First-principles data

## Ge2SSe3 (P-1)
rev-vdW-DF2 results
mean density of states in a window of roughly ±0.4 eV centred on EF: 0.467 states/eV per atom

## AgSr2 (Pnnm), external pressure of 1 GPa
HSE results
computed electronic band gap: 0.00 eV

## GaCu2Ca2 (C2/m)
r2SCAN-L results
computed electronic band gap: 0.00 eV

## AgAuMg6 (I4/mmm)
HSE results
remark: without LO-TO splitting
top zone-centre optical mode: 251 cm-1